Computed values

AgCsSiC (Ama2)
functional: AM05
remark: doubtful: it relaxed to a cell whose proportions differ from the given one's by over 8%
energy of mixing from CsAgC2 and CsAgSi2 in the P42/mmc structure: 262.4 meV/atom